How well do first-principles methods describe Be12Cr (I4/mmm)?

Lattice constant c: measured: 4.174 Å (D2b) | calculated: DFT-PBEsol 4.099 Å
Net moment: measured: 0.023 μB (saturation moment per atom, Mn12Th type) | calculated: r2SCAN+rVV10 0.149 μB/atom; WC 0.108 μB/atom; DFT-PBE 0.117 μB/atom; DFT (r2SCAN) 0.148 μB/atom; DFT-PBEsol 0.104 μB/atom
Density: measured: 2.437 g/cm³ (X-ray density); 2.43 g/cm³ (298 K) | calculated: DFT (r2SCAN) 2.47 g/cm³; DFT-PBEsol 2.492 g/cm³
Lattice constant a: measured: 7.234 Å (ThMn12 type); 7.238 Å (D2b); 7.219 Å (X-ray diffraction) | calculated: DFT-PBEsol 7.169 Å
Band gap: measured: 0 eV (a metal, no gap) | calculated: DFT (r2SCAN) 0.00 eV; WC 0.00 eV; DFT-PBE 0.00 eV; DFT-PBEsol 0.00 eV; r2SCAN+rVV10 0.00 eV
Curie temperature: measured: 50 K (tetragonal MoBe12 type) | calculated: DFT (r2SCAN) 968 K